Simulation summary

Formula & Symmetry & Case & Functional & Remark & Result \\
\hline
5-atom W cluster on the W(110) surface & - & unreacted on the surface & r2SCAN+rVV10 & this method missed its lab check & energy of the heaped or upright form less the flat-lying form 1.80 eV \\
an As dangling bond (backed by three Ga) near the interface of HfO2 on GaAs(110) & - & 1.2 Å into the GaAs from interface 2, the lower (110) face of GaAs against HfO2, total charge +1, reaction: As-H + H in a bond of the channel → bare As + H2 & r2SCAN + harmonic transition-state theory & one path at one site in one model; the bonds that change differ from those named; the H2 is bound to the site; a lower spin state wasn't relaxed; only H's modes are counted, with one too many at the saddle; no tunnelling; not checked against measurements & hydrogen-to-deuterium isotope effect on the forward reaction rate at 125 °C 1.5; hydrogen-to-deuterium isotope effect on the forward reaction rate at 400 °C 1.2 \\
hydrogen transfer from adsorbed SiHN(C(CH$_3$)(NCH$_3$))(CH$_3$) to the Ni/Si-terminated NiSi(111) surface leaving adsorbed SiN(C(CH$_3$)(NCH$_3$))(CH$_3$) & - & - & harmonic transition-state theory on optB88-vdW//rev-vdW-DF2 & the same calculation in rev-vdW-DF2 missed its lab check on barriers; the surface itself rearranges & log10 of the backward rate constant in site⁻¹ s⁻¹ at 300 °C and unit coverages 6.2 \\
ZnSe (zinc selenide) & F$\bar{4}$3m & Mn solute atom at an Zn lattice site, coherent TB on (111),, rotational twin, defect charge q = 0 & PBEsol on r2SCAN geometries & not checked against measurements & segregation energy at the site closest to the fault plane (negative = bound) -0.010 eV \\
the gas-phase reaction SnMe3(OtBu) → SnMe2(OtBu) + Me & - & - & ωB97M(2)//PBE0-D3(BJ) & - & BDE at 298 K 292.6 kJ/mol \\
cubic diamond (C) & - & nearest-neighbor $\mathrm{C_{i}}$–$\mathrm{H_{i}}$ pair, charge 0, spin 1/2, about Cs symmetry, nucleus: C with 4 C at 1.41 to 1.58 Å, 1.41 Å from the atom with the most spin & PBEsol on HSE06 geometries & - & isotropic ¹³C hyperfine coupling constant -18.7 MHz; dipolar part of the ¹³C hyperfine interaction, (A∥ − A$_{iso}$)/2 -1.59 MHz; net unpaired spin inside the atomic Voronoi polyhedron 0.007 electrons \\
transition state for the gas-phase protolysis reaction Ir(CH$_2$CHCH$_2$)(CO)$_3$ + CH$_3$OH → Ir(CH$_3$O)(CO)$_3$ + CH$_3$CHCH$_2$ & - & on the singlet potential energy surface & ωB97X-D3(BJ) & - & absolute frequency of the imaginary mode 1207 1/cm; total Hirshfeld charge of the reactant 1 fragment -0.02 e \\
Sr and Si co-doped wurtzite AlN (4.17% and 4.17% of cation sites, respectively) & - & zero stress, one Al$_{44}$Sr$_2$Si$_2$N$_{48}$ special quasirandom structure (SQS) & r2SCAN+rVV10 & - & κ$_⊥$ (static, perpendicular to c, fixed strain) 8.19; c-axis static dielectric constant, strain-clamped 10.31 \\
the reaction SiFI3* → SiFI2* + I* on Si-terminated tetragonal MoSi2(112) & - & - & r2SCAN+rVV10//rev-vdW-DF2 & not checked against measurements; an adsorbate has partly split & ΔE$_{rxn}$ (species adsorbed separately) -0.73 eV \\
c-Si & - & $\mathrm{Tc_{i}}$, charge 0, spin 1/2, about D2d symmetry, nucleus: Tc with 10 Si at 2.43 to 2.74 Å, part of the defect and with the most spin & r2SCAN on HSE06 geometries & transition-metal guests' couplings missed their lab check; sensitive to the k-mesh; the orbital term is left out, and may be large & isotropic ⁹⁹Tc hyperfine coupling a -199 MHz; axial ⁹⁹Tc hyperfine coupling b (A∥ = a + 2b) -46.4 MHz \\
amorphous Ta$_2$O$_5$ network & - & one He atom, closest guest–host pair He···O at 2.06 Å, in one cell's bottleneck, bounded by a ring of 5 Ta plus 5 O and centred 1.8 Å from the nearest atom of the glass without the guest & transition-state theory on r2SCAN+rVV10 & not checked against measurements; a learned potential made the glass; the barrier is only a lower bound for its path; uncertain by an order of magnitude or more; a real film may be far more permeable & decimal logarithm of the permeability P (mol m⁻¹ s⁻¹ Pa⁻¹) of that simulation cell in the dilute-gas limit at 25 °C -32.5; decimal logarithm of the permeability P (mol m⁻¹ s⁻¹ Pa⁻¹) of that simulation cell in the dilute-gas limit at 200 °C -25.3; decimal logarithm of the permeability P (mol m⁻¹ s⁻¹ Pa⁻¹) of that simulation cell in the dilute-gas limit at 400 °C -21.7 \\
monoclinic HfO$_2$ & P2$_1$/c & $\mathrm{Mo_{i}}$, spin-polarized, total moment 0 μB at charge state 0 and 1 μB at charge state -1, not the lowest-energy structure but a metastable one at charge state 0 & r²SCAN & a lower electronic state was found; from an extrapolated curve; such barriers missed their lab check, and real ones can be far lower & Marcus barrier for conduction-band electron capture by the 0 charge state 0.06 eV \\
aqueous [Fe(NH3)3(H2O)3]²⁺ & - & octahedral, quintet & ωB97M-V/SMD//B3LYP-D4 with 12 explicit outer waters & - & Σq_IAO(outer H2O) 0.35 e \\
Mo(110) with 3.6 Br per nm² on its terrace & - & etch step *MoBr + *Br → MoBr2(g) (the Mo is an adatom, and takes Br from the terrace), 1.12 nm² cell & r2SCAN+rVV10 & not checked against measurements; the open-shell product is less sure & ΔE$_{rxn}$ including desorption of the products 5.95 eV; E$_{des}$ of the gaseous product 5.92 eV \\
free-standing brookite TiO$_2$ nanosheet with (100) faces and 6 cation layers & - & Miller indices referred to a 9.2 × 5.4 × 5.1 Å cell, under -2% biaxial strain, clean surfaces & r2SCAN on r2SCAN+rVV10 geometries & not checked against measurements; these methods wrongly put other TiO2 phases below rutile & energy relative to the bulk rutile (P42/mnm) phase without strain 363.7 meV per cation; energy of the equally strained crystal that it was cut from relative to the bulk rutile (P42/mnm) phase without strain -0.8 meV per cation \\
monoclinic ZrO$_2$ & - & $\mathrm{N_{i}}$, charge +2, spin 1/2, about C1 symmetry, nucleus: O with 1 N at 1.36 Å and 3 Zr at 2.26 to 2.44 Å, 1.36 Å from the atom with the most spin & r2SCAN on HSE06 geometries & - & ¹⁷O nuclear quadrupole coupling e²Qq/h -11.8 MHz; net unpaired spin inside the atomic Voronoi polyhedron 0.120 electrons \\
O vacancy in amorphous In–Ga–Zn–O with a cation ratio In:Ga:Zn of 2:3:1 & - & realization no. 1 of the 174-atom cell & r2SCAN + transition-state theory & a learned potential made the glass; not checked against measurements & activation energy E$_a$ for diffusion of the defect with charge +2 between 100 and 400 °C 1.69 eV; log10 of the diffusion pre-exponential factor D$_0$ in cm²/s, charge state +2, 100 to 400 °C -0.8 \\
p(2×2)-O/Ir(111) (0.25 ML, fcc hollow) & - & Cl atom (bonded to Ir of the surface) of reacted Cl2 (split into 2 × Cl (on Ir)), coverage = 0.98/nm2 & r2SCAN ΔSCF on r2SCAN+rVV10 geometries & not checked against measurements; other products may be lower & Cl 2p3/2 core-electron binding energy shift (ΔCEBE) from Cl-bound Cl in Cl$_2$ vapor, vacuum-referenced by adding the adsorbate-free surface's work function -5.40 eV; initial-state Cl 2p3/2 CLS vs Cl bonded to Cl in Cl$_2$(g), with the adsorbate-free surface work function Φ added -1.63 eV; final-state effect on the chlorine 2p3/2 core-level shift from chlorine bonded to another Cl atom in an isolated Cl$_2$ molecule after vacuum-level alignment with the adsorbate-free surface's work function -3.77 eV \\
alpha-quartz SiO$_2$ & - & nearest-neighbor $\mathrm{Va_{O}}$–$\mathrm{Va_{Si}}$ pair, μ$_{tot}$(q = +1) = 1 μB, μ$_{tot}$(q = 0) = 0 μB & HISS & one charge is never the lowest (negative U); this method missed its lab check & (+1/0) donor level above the valence band 1.77 eV; (+1/0) donor level below the conduction band 7.20 eV \\
gaseous MoF2Cl3 & - & name: trichlorodifluoromolybdenum & ωB97X-D3(BJ) & - & widest Cl–Mo–F angle 113 deg; F–Mo–F angle 133 deg \\
charge-compensated Al-doped tetragonal Hf$_{0.5}$Zr$_{0.5}$O$_2$ (P42/nmc) with Al on 6.25% of cation sites and vacancies on 1.56% of O sites & - & ε$_{xx}$ = ε$_{yy}$ = +2% referred to the polar phase's (111) plane, this phase's own lowest-energy orientation, one SQS realization, Hf$_{15}$Zr$_{15}$Al$_2$O$_{63}$ & r2SCAN+rVV10 & the tetragonal cell is distorted, and is tetragonal only on average & volume per cation 33.55 Å³; mean in-plane stress (tensile positive) 1.7 GPa \\
anatase TiO2 with 1 Gd for Ti and 1 Ta for Ti in 8 formula units & - & lowest arrangement found, stress-free, space group P1, the ideal anatase cell's axes a ≤ b & r2SCAN+rVV10 & not checked against measurements; the cell is polar, so this may be a frozen ferroelectric's response; includes local shifts around the defects & ionic polarisation using formal charges 5.4 μC cm⁻² \\
α-Al$_2$O$_3$ & R$\bar{3}$c & $\mathrm{S_{O}}$, μ$_{tot}$(q = +2) = 0 μB, μ$_{tot}$(q = +1) = 1 μB & HSE06 & one charge is never the lowest (negative U); a lower electronic state was found; such values missed their lab check & lattice relaxation energy in charge state +2, starting from the relaxed structure of charge state +1 2.32 eV; lattice relaxation energy in charge state +1, starting from the relaxed structure of charge state +2 3.44 eV \\
clean TiN(100) & - & reaction NMe3 → C3H8N* + H* (by C-H scission, on the surface's metal atoms; NMe3 = trimethylamine), supercell area of 1.16 nm² & r2SCAN+rVV10 & - & d$_{TS}$(C–H) of the bond cleaved in the reaction 1.71 Å; lower bound on the magnitude of the imaginary vibrational frequency at the transition state 963 1/cm; zero-point energy correction to the transition-state energy relative to the separated reactants -0.13 eV \\